Calculated properties

Compound  Symmetry  System  Functional  Shortest C-Si interatomic distance [angstrom]  Shortest C-Ti interatomic distance [angstrom]  Distance from C to the nearest ideal Si lattice site [angstrom]  Jump length of C [angstrom]
titanium disilicide  #63  C hopping between interstitial positions, C at the maximum of the energy profile for [001] diffusion, with 3 Si and 1 Ti as neighbors  DFT (r2SCAN)  1.78  1.91  1.29  1.09